DFT results

At the PBE+D4 level, a (110)-oriented surface of halite (NaCl) (film thickness 21.8 Å) (remark: doubtful: it includes the strain energy of another functional's geometry) shows a surface energy σ of 0.42 J/m^2. When NaCl (Fm-3m) is measured, the surface energy is 0.3 J/m² (experimental).
According to PBE, intermetallic TiCu (P-6m2) has an electronic density of states near the Fermi level (within about 0.2 eV) of 1.194 states/eV per atom and an average band velocity magnitude at E_F of 2.741 10⁵ m/s.